| compound | system | theory | remark | In 1s binding energy shift in the initial-state approximation, relative to the In mean in the pristine film [eV] | initial-state In 1s core-level binding energy shift relative to the same atom in the defect-free structure [eV] |
|---|---|---|---|---|---|
| amorphous In-Ga-Zn oxide (In:Ga:Zn = 3:1:2) | In atom (bonded to 5 O; 2.60 Å from the defect) at interstitial H (charge +1; as a hydroxyl; nearest metals Zn at 2.2 Å, Ga at 2.5 Å, In at 2.6 Å, In at 2.9 Å and In at 2.9 Å) | r2SCAN meta-GGA | not checked against measurements; a learned potential made the glass; without the cell's charged background, about 0.2 eV higher per unit of positive charge; with the core hole its sign may differ | 0.02 | 0.18 |